DFT results

Formula	System	Functional	Remark	Alloy formation energy referenced to the corresponding TiSSe and SnSSe sheets [meV atom⁻¹]
SnTi2S3Se3	freestanding sheet	LDA (VWN)	doubtful: it includes the strain energy of another functional's geometry	71.14